Calculated properties

## hexagonal CaNaAt3 (P6_3/mmc)
DD-r2SCANH results
computed energy gap: 3.64 eV

## ZrIr2In (Pmmm)
HISS results
computed energy gap: 0.00 eV